Computed values

With PBEsol on HSE06 geometries, we obtain for a sulfur–sulfur defect pair (S_O–S_O) in baddeleyite-type HfO2 (charge -1, spin 1/2, on the O site with 3 Hf at a mean 2.08 Å and the O site with 3 Hf at a mean 2.08 Å, about C1 symmetry, nucleus: Hf with 7 O at 2.07 to 2.29 Å, 3.09 Å from the atom with the most spin) (remark: hardly checked against measurements for such a metal; the orbital term is left out, and may be large; the isotropic part lacks core polarization) an A_iso(¹⁷⁷Hf) of -4.59 MHz and a ¹⁷⁷Hf dipolar HFC A_dip (A∥ = A_iso + 2A_dip) of 5.68 MHz.